Within r2SCAN, Au impurity at the Σ5 (310)[001] symmetric tilt grain boundary in face-centered cubic Cu (most open Cu substitutional site, solute coverage 1/0.81 nm⁻²) (remark: this method missed its lab check) is found to have a ΔE_seg (bulk Cu substitutional reference, negative = exothermic segregation) of -0.68 eV.